Computed values

beta-silicon nitride, vacancy–Ge defect pair (VN–GeSi), on the N site with 3 Si neighbours at a mean 1.74 Å, net spin 1 μB at charge -2 and 0 μB at charge -3, in a metastable form at charge -2; DFT (r2SCAN) (remark: it has rearranged away from the named sites; such values missed their lab check); reorganization energy in charge state -2, from the optimized geometry of charge state -3 1.01 eV; Huang–Rhys factor in charge state -2, starting from the geometry of charge state -3 26; effective vibrational energy ħΩ of the charge -2 state along the -2/-3 configuration coordinate 33 meV; reorganization energy in charge state -3, from the optimized geometry of charge state -2 1.04 eV; Huang–Rhys factor in charge state -3, starting from the geometry of charge state -2 26; effective vibrational energy ħΩ of the charge -3 state along the -2/-3 configuration coordinate 34 meV
α-Al2O3 [R-3c], P on Al's site, net spin 0 μB at charge +2 and 1 μB at charge +1; DD-r²SCAN (remark: one charge is never the lowest (negative U); such values missed their lab check); reorganization energy in charge state +2, from the optimized geometry of charge state +1 3.05 eV; Huang–Rhys factor in charge state +2, starting from the geometry of charge state +1 48; effective vibrational energy ħΩ of the charge +2 state along the +2/+1 configuration coordinate 60 meV; reorganization energy in charge state +1, from the optimized geometry of charge state +2 3.26 eV; Huang–Rhys factor in charge state +1, starting from the geometry of charge state +2 70; effective vibrational energy ħΩ of the charge +1 state along the +2/+1 configuration coordinate 43 meV